DFT results

According to DFT (PBEsol), wurtzite InN (P63mc) (+1.6% uniaxial strain along [0001]) has an energy relative to the unstrained cell of 2.030 meV/atom and a uniaxial stress, positive in tension of 2.914 GPa.
At the rev-vdW-DF2 level, Al2PAs (Cm) (+1% uniaxial strain along [100], other dimensions held) (remark: doubtful: it includes the strain energy of another functional's geometry) shows an energy relative to the unstrained cell of -0.518 meV/atom.
According to SevenNet-l3i5 (machine-learned potential), CoB (Pnma) (-3.6% uniaxial strain along [100], other dimensions held) has an energy relative to the unstrained cell of 13.56 meV/atom and a uniaxial stress, positive in tension of -16.38 GPa.
At the PET-MAD-S 1.6 (machine-learned potential) level, InGaO3 (Cm) (-1.6% biaxial strain in the (010) plane) shows an energy relative to the unstrained cell of 5.280 meV/atom and a mean in-plane stress, positive in tension of -4.379 GPa.
According to PET-MAD-S 1.6 (machine-learned potential), MgCuSe2 (P3m1) (+4.5% shear strain between [11-20] and [0001]) has an energy relative to the unstrained cell of 1.987 meV/atom and a shear stress of 0.563 GPa.
At the PET-MAD-S 1.6 (machine-learned potential) level, Ga$_{6}$AsSb$_{5}$ (Cm) (+2.25% shear strain between [001] and [010]) shows an energy relative to the unstrained cell of 0.858 meV/atom and a shear stress of 0.463 GPa.
According to PET-MAD-S 1.6 (machine-learned potential), BaAl$_{4}$ (I4/mmm) (-1.5% biaxial strain in the (100) plane) has an energy relative to the unstrained cell of 3.931 meV/atom and a mean in-plane stress, positive in tension of -1.808 GPa.
According to DFT (PBEsol), rock-salt ScN (Fm-3m) (+1.5% biaxial strain in the (001) plane) has an energy relative to the unstrained cell of 6.845 meV/atom and a mean in-plane stress, positive in tension of 6.544 GPa.
According to MACE-MPA-0 (machine-learned potential), MnFeNi$_{6}$ (P4/mmm) (+2.4% uniaxial strain along [001]) has an energy relative to the unstrained cell of 3.780 meV/atom and a uniaxial stress, positive in tension of 4.634 GPa.
At the SevenNet-l3i5 (machine-learned potential) level, Si$_{3}$Ge$_{3}$N$_{8}$ (Cc) (+5.4% shear strain between [001] and [010]) shows an energy relative to the unstrained cell of 10.47 meV/atom and a shear stress of 5.325 GPa.
At the PET-OMat-S (machine-learned potential) level, La$_{2}$CrO$_{6}$ (I-42m) (-0.5% biaxial strain in the (001) plane) shows an energy relative to the unstrained cell of 0.335 meV/atom and a mean in-plane stress, positive in tension of -0.672 GPa.
According to DFT (PBEsol), a 2D form of HfZrS$_{4}$ (+3% biaxial strain in its plane) (remark: doubtful) has an energy relative to the unstrained cell of 19.00 meV/atom.